(2×1) Si(100) with Br on every dimer atom, one each, etch step (*Si)2(*SiBr)SiBr + Br2(g) → (*Si)(*SiBr)SiBr2 + *SiBr (Br2 breaking the Si-Si back bond), A = 1.18 nm² per surface cell
functional: r2SCAN+rVV10
remark: this method missed its lab check on barriers; a lower path may exist
Ea from the adsorbed state: 2.07 eV
ETS − E_separated reactants: 1.83 eV
reverse barrier: 1.90 eV
overall barrier height, max(Ej − Ei) for state j after state i: 2.07 eV

α-quartz SiO₂(0001) with a silanol number of 9.7 OH/nm² (all geminal), etch step (*O)2SiF2 + PF5(g) → (*O)SiF3 + *OPF4 (PF5 breaking the Si-O back bond), 1.44 nm² slab model
functional: HSE06-D3(BJ)//r2SCAN+rVV10 with a ωB97M-V cluster correction
remark: r2SCAN+rVV10 missed its lab check on barriers
Ea (from the adsorbed state): 3.04 eV
energy of the transition state with respect to the infinitely separated reactants: 2.65 eV
reverse barrier: 0.45 eV
Ea,overall (largest value of later-state energy minus earlier-state energy): 3.04 eV